Simulation summary

[r²SCAN + T-matrix and Boltzmann transport] cubic BAs, point defect Y_B, q = +2, Y relaxed off-site, no electron–phonon scattering, defect density 1e20 cm⁻³ (remark: this method missed its lab check on dopants that give free carriers; rough, as its electronic state depends on the k-points; sensitive to a small gap between the defect's levels): phonon thermal conductivity at 200 K = 103 W/(m·K), phonon thermal conductivity at 400 K = 70.8 W/(m·K), phonon thermal conductivity at 600 K = 58.8 W/(m·K)
[r²SCAN+rVV10] stepped V(110) surface with a single Mg adatom at a close-packed step (remark: this method missed its lab check on barriers; the search for paths was incomplete; a saddle lies slightly off the traced path; the program warned about an electronic state): hopping activation energy on the upper side of the step, on the terrace = 0.103 eV, step-descent barrier by hopping, from the upper step edge = 1.013 eV, Ea for step descent by exchange (initial state at the upper step edge) = 0.887 eV, ES barrier for descent by exchange, E_saddle(step) − E_saddle(terrace) = 0.784 eV
[rev-vdW-DF2 on r²SCAN+rVV10 geometries] amorphous SiOCN with 11 at.% H (Si40O40N18C10H14 model), reaction Si-O + HCl → Si-Cl + H-O of one molecule with one Si-O bond, lowest identified by screening such bonds (remark: the same calculation in r2SCAN+rVV10 missed its lab check on reaction energies; the glass is a bond-switching model): overall reaction energy from the free gas molecule and guest-free glass to the product (negative if downhill) = -0.31 eV
[r²SCAN+rVV10] isolated B adatom on Ta(110): d_min(adatom–Ta) at the saddle point of the lowest-energy hopping path = 2.11 Å, vertical distance above the clean surface's outermost atom at the saddle of the minimum-barrier hop = -0.26 Å, Bader charge at the transition state of the lowest-barrier hop = -1.43 e, abs(ms) of the adatom from Hirshfeld partitioning, saddle point of the lowest-barrier hop = 0.00 μB
[DFT-r2SCAN] indium zinc oxide (amorphous, 1 In per 1 Zn), O atom (bonded to 2 In and 2 Zn; 3.41 Å from the defect) at interstitial H (charge -1; as a hydroxyl; nearest metals In at 2.5 Å, In at 2.5 Å, In at 2.7 Å, Zn at 2.8 Å and In at 2.9 Å) (remark: not checked against measurements; a learned potential made the glass; it may ionize in a larger cell; metals trap two of the electrons, and in HSE06 such forms are almost never as stable as charge +1; without the cell's charged background, about 0.2 eV higher per unit of positive charge; with the core hole its sign may differ): initial-state oxygen 1s core-electron binding energy minus its mean value in the film without defects = 0.04 eV, initial-state O 1s core-level shift (CLS) from the same atom's binding energy in the pristine structure = 0.19 eV
[rev-vdW-DF2] hydroxylated α-Al2O3(0001), with 15.3 bridging OH per nm², band of the antisymmetric deformation of CH3 bonded to Si (6 modes per cell) at the reacting site before the step O-SiMe3* + AlMe3 → O-AlMe2* + SiMe4 (earlier: SiMe3(NMe2) binds at O-H and loses NMe2 as HNMe2), 1.4 nm² cell (remark: not checked against measurements): IR band intensity per simulation cell (electric field along the surface normal) = 9.0 km/mol
[harmonic transition-state theory on rev-vdW-DF2] reaction Cu(C2H5)* + H* → Cu* + C2H6* on Al/Cu-terminated η2-CuAl(001) (axes b < c < a) (remark: this method missed its lab check on barriers; a lower minimum lies just before the saddle): log10 of the forward rate coefficient in s⁻¹ per surface site at 200 °C, for unit coverages of the reactants = 2.0, log10 of the forward rate coefficient in s⁻¹ per surface site at 300 °C, for unit coverages of the reactants = 4.0, log10 of the forward rate coefficient in s⁻¹ per surface site at 400 °C, for unit coverages of the reactants = 5.4
[ωB97M-V/C-PCM//B3LYP-D4] Si-Si bond oxidation in an aqueous medium with ClO⁻ as the oxidant (silicon represented by a Si(SiH3)(OH)2-SiH3 cluster), microsolvated by 3 additional H2O, etchant at 1 M, multistep oxidative route, not the lowest identified (remark: this method missed its lab check; only the oxidant's O transfer was searched, and its Cl transfer may be much faster): largest free energy barrier at 25 °C measured from the reactants or any preceding minimum = 42.7 kJ/mol